Task: estimate the r2SCAN on HSE06 geometries result for a C–Hf defect pair (C_O–Hf_Al) in alpha-aluminum(III) oxide (No. 167) (charge 0, spin 1/2, about C1 symmetry, nucleus: Al with 5 O at 1.87 to 2.06 Å and 1 C at 1.91 Å, 1.91 Å from the atom with the most spin) (remark: the isotropic part lacks core polarization).
Answer: isotropic hyperfine parameter a for ²⁷Al -38.7 MHz and b(²⁷Al) = (A_∥ − A_iso)/2 -0.35 MHz

Task: estimate the PBEsol on HSE06 geometries result for Ca on Al's site next to Mg on Al's site in wurtzite AlN (P63mc) (charge +1, spin 3/2, about Cs symmetry, nucleus: Al with 4 N at 1.86 to 1.89 Å, 1.86 Å from the atom with the most spin, mean of 2 alike) (remark: a state with opposed spins is lower; the ground state is unsure; the isotropic part lacks core polarization).
Answer: isotropic hyperfine parameter a for ²⁷Al -7.18 MHz and b(²⁷Al) = (A_∥ − A_iso)/2 0.30 MHz